Relaxed structures from a DFT study of Cd on Ga's site next to Sn on Ga's site in GaN (P63mc)

They can include metastable forms and reference structures, such as a clean host or a free molecule. Learned potentials proposed many of the starting structures, and made any amorphous part.

A periodic cell (CdGa148N150Sn), relaxed in HSEsol:
300
Lattice="15.8109 0 0 -7.9054 13.6926 0 0 0 15.4283" pbc="T T T"
Ga 3.219 1.834 0.035
Ga 6.344 1.83 0.009
Ga 9.474 1.829 0.004
Ga 1.582 4.598 0.001
Ga 4.747 4.57 0.005
Ga 7.907 4.568 0.002
Ga 11.069 4.563 -0.001
Ga -3.171 7.311 0.004
Ga 3.169 7.315 0.004
Ga 6.327 7.301 0.003
Ga 9.484 7.299 0.002
Ga -4.738 10.022 0.009
Ga -1.581 10.04 0
Ga 1.581 10.041 -0.001
Ga 4.736 10.029 0.004
Ga 7.902 10.035 0.005
Ga -6.304 12.726 0.035
Ga -3.158 12.777 0.004
Ga 0.001 12.78 0
Ga 6.295 12.762 0.001
Cd -0.045 1.851 0.054
N 6.328 1.827 1.946
N 9.483 1.827 1.943
N 12.646 1.822 1.943
N -1.58 4.568 1.943
N 1.582 4.568 1.945
N 4.743 4.564 1.943
N 7.905 4.565 1.94
N 11.068 4.564 1.939
N -3.166 7.305 1.943
N 0 7.304 1.937
N 3.165 7.305 1.942
N 6.325 7.302 1.941
N 9.485 7.302 1.94
N -4.743 10.037 1.946
N -1.582 10.041 1.939
N 1.581 10.041 1.939
N 4.742 10.037 1.942
N 7.905 10.042 1.943
N -3.163 12.78 1.944
N -0.001 12.78 1.939
N 3.161 12.779 1.937
N 6.321 12.777 1.945
N 3.172 1.826 1.963
N -6.32 12.771 1.963
N 0.001 1.825 2.193
Ga 1.59 0.907 2.618
Ga 4.751 0.912 2.585
Ga 7.908 0.912 2.575
Ga 11.066 0.913 2.57
Ga 14.218 0.906 2.615
Ga 12.654 3.648 2.569
Ga 0 3.665 2.615
Ga 3.157 3.655 2.582
Ga 6.325 3.653 2.574
Ga 9.488 3.652 2.571
Ga -1.582 6.391 2.57
Ga 1.581 6.393 2.571
Ga 4.743 6.391 2.572
Ga 7.905 6.39 2.573
Ga 11.067 6.388 2.571
Ga -3.16 9.127 2.575
Ga 0 9.128 2.569
Ga 3.161 9.129 2.574
Ga 6.323 9.128 2.572
Ga 9.485 9.127 2.574
Ga -4.739 11.861 2.585
Ga -1.579 11.866 2.571
Ga 1.581 11.867 2.569
Ga 4.741 11.865 2.571
Ga 7.9 11.869 2.582
N 4.749 0.912 4.522
N 7.905 0.911 4.513
N 11.061 0.912 4.511
N 3.162 3.652 4.523
N 6.326 3.652 4.512
N 9.485 3.652 4.51
N 12.648 3.652 4.512
N -1.584 6.395 4.511
N 1.583 6.396 4.511
N 4.744 6.391 4.511
N 7.905 6.39 4.511
N 11.066 6.391 4.51
N -3.161 9.129 4.513
N 0 9.13 4.509
N 3.16 9.129 4.512
N 6.323 9.127 4.511
N 9.486 9.127 4.512
N -4.74 11.862 4.522
N -1.58 11.866 4.51
N 1.579 11.866 4.509
N 4.739 11.862 4.511
N 7.905 11.866 4.523
N 1.602 0.9 4.56
N 14.208 0.901 4.557
N 0 3.676 4.557
Ga -0.001 1.826 5.127
Ga 6.329 1.828 5.143
Ga 9.485 1.826 5.14
Ga 4.746 4.567 5.141
Ga 7.906 4.565 5.142
Ga 11.067 4.565 5.138
Ga -3.164 7.303 5.14
Ga -0.001 7.305 5.139
Ga 3.162 7.305 5.141
Ga 6.324 7.302 5.142
Ga 9.486 7.301 5.142
Ga -4.743 10.036 5.143
Ga -1.58 10.041 5.142
Ga 1.58 10.042 5.141
Ga 4.741 10.039 5.141
Ga 7.904 10.037 5.141
Ga -3.158 12.777 5.144
Ga 0.001 12.779 5.142
Ga 3.16 12.779 5.139
Ga 3.17 1.827 5.16
Ga 12.637 1.827 5.151
Ga -1.588 4.573 5.151
Ga 1.584 4.575 5.154
Ga -6.322 12.772 5.16
Ga 6.317 12.771 5.154
N -0.001 1.826 7.086
N 3.167 1.828 7.102
N 6.328 1.828 7.082
N 9.484 1.827 7.079
N 12.639 1.829 7.088
N -1.589 4.571 7.088
N 1.585 4.572 7.09
N 4.749 4.568 7.079
N 7.905 4.566 7.081
N 11.062 4.567 7.077
N -3.165 7.304 7.079
N -0.001 7.306 7.079
N 3.163 7.305 7.08
N 6.325 7.302 7.08
N 9.485 7.302 7.081
N -4.744 10.036 7.082
N -1.581 10.041 7.081
N 1.58 10.042 7.081
N 4.742 10.039 7.08
N 7.904 10.034 7.079
N -6.324 12.774 7.102
N -3.158 12.777 7.082
N 0 12.779 7.081
N 3.159 12.779 7.079
N 6.319 12.772 7.091
Ga 1.578 0.915 7.71
Ga 4.754 0.909 7.707
Ga 7.908 0.912 7.711
Ga 11.061 0.911 7.71
Ga 14.222 0.912 7.698
Ga -0.003 3.658 7.698
Ga 3.167 3.663 7.705
Ga 6.327 3.654 7.712
Ga 9.486 3.652 7.711
Ga 12.641 3.656 7.709
Ga -1.583 6.397 7.71
Ga 1.58 6.398 7.712
Ga 4.744 6.393 7.711
Ga 7.905 6.39 7.712
Ga 11.066 6.39 7.711
Ga -3.161 9.127 7.711
Ga 0 9.129 7.713
Ga 3.16 9.129 7.712
Ga 6.321 9.126 7.711
Ga 9.485 9.125 7.712
Ga -4.735 11.859 7.707
Ga -1.578 11.865 7.714
Ga 1.58 11.866 7.713
Ga 4.735 11.863 7.712
Ga 7.898 11.856 7.705
N 4.757 0.907 9.646
N 7.907 0.911 9.649
N 11.058 0.908 9.646
N 14.216 0.909 9.642
N -0.004 3.665 9.642
N 3.169 3.666 9.641
N 12.64 3.656 9.643
N -1.582 6.4 9.646
N 1.58 6.399 9.649
N 4.743 6.394 9.65
N -3.16 9.128 9.65
N 6.32 9.126 9.65
N -4.732 11.857 9.646
N 4.735 11.863 9.649
N 7.896 11.853 9.641
N 1.58 0.913 9.679
N 6.325 3.653 9.651
N 9.485 3.652 9.65
N 7.904 6.39 9.652
N 11.066 6.391 9.65
N -0.001 9.13 9.652
N 3.16 9.13 9.65
N 9.486 9.126 9.651
N -1.58 11.866 9.655
N 1.579 11.866 9.652
Ga -0.029 1.842 10.24
Ga 3.19 1.843 10.229
Ga -6.326 12.747 10.229
Ga 6.335 1.829 10.28
Ga 9.485 1.827 10.282
Ga 12.632 1.831 10.267
Ga -1.594 4.576 10.267
Ga 1.584 4.574 10.268
Ga 4.751 4.573 10.282
Ga 7.907 4.566 10.284
Ga 11.064 4.566 10.285
Ga -3.164 7.303 10.282
Ga -0.002 7.306 10.285
Ga 3.162 7.306 10.284
Ga 6.324 7.303 10.283
Ga 9.486 7.3 10.284
Ga -4.741 10.031 10.28
Ga -1.581 10.04 10.285
Ga 1.58 10.042 10.284
Ga 4.74 10.039 10.284
Ga 7.901 10.03 10.282
Ga -3.158 12.777 10.284
Ga 0.001 12.78 10.285
Ga 3.158 12.78 10.285
Ga 6.317 12.772 10.268
N 6.343 1.833 12.218
N 9.481 1.83 12.219
N 12.613 1.839 12.195
N -0.082 1.873 12.199
N 3.248 1.876 12.178
N -1.611 4.588 12.195
N 1.595 4.573 12.2
N 4.759 4.579 12.221
N 7.907 4.567 12.222
N 11.06 4.568 12.222
N -3.169 7.305 12.219
N -0.002 7.303 12.224
N 3.165 7.306 12.221
N 6.327 7.301 12.221
N 9.485 7.299 12.222
N -4.741 10.021 12.218
N -1.583 10.041 12.224
N 1.58 10.042 12.223
N 4.742 10.037 12.221
N 7.901 10.02 12.221
N -6.326 12.68 12.178
N -3.167 12.782 12.227
N -0.001 12.781 12.224
N 3.16 12.781 12.224
N 6.324 12.763 12.2
Sn 1.589 0.908 12.836
Ga 14.148 0.892 12.845
Ga -0.023 3.732 12.845
Ga 4.796 0.911 12.868
Ga 7.915 0.913 12.859
Ga 11.053 0.915 12.86
Ga 3.181 3.701 12.862
Ga 6.333 3.657 12.86
Ga 9.486 3.653 12.858
Ga 12.641 3.656 12.854
Ga -1.591 6.401 12.86
Ga 1.583 6.4 12.86
Ga 4.747 6.401 12.859
Ga 7.906 6.389 12.857
Ga 11.066 6.389 12.858
Ga -3.158 9.119 12.859
Ga 0.001 9.129 12.858
Ga 3.16 9.129 12.857
Ga 6.316 9.119 12.859
Ga 9.486 9.118 12.86
Ga -4.716 11.821 12.868
Ga 7.871 11.825 12.862
Ga -1.575 11.863 12.86
Ga 1.581 11.866 12.858
Ga 4.736 11.86 12.86
N 14.047 0.806 14.72
N 0.001 3.862 14.72
N 1.759 0.81 14.819
N 4.782 0.913 14.798
N 7.905 0.911 14.795
N 11.025 0.911 14.794
N 3.165 3.653 14.796
N 6.327 3.654 14.798
N 9.483 3.654 14.796
N 12.647 3.652 14.794
N -1.601 6.427 14.794
N 1.6 6.426 14.794
N 4.746 6.393 14.797
N 7.904 6.39 14.795
N 11.063 6.391 14.796
N -3.161 9.129 14.795
N -0.001 9.134 14.795
N 3.16 9.129 14.794
N 6.323 9.124 14.797
N 9.485 9.125 14.798
N -4.724 11.833 14.798
N 4.722 11.832 14.794
N -1.58 11.866 14.796
N 1.576 11.864 14.795
N 7.905 11.864 14.796
Ga 12.616 1.815 15.425
Ga -1.588 4.597 15.425
Ga -0.001 7.306 15.423
Ga 3.159 12.779 15.423
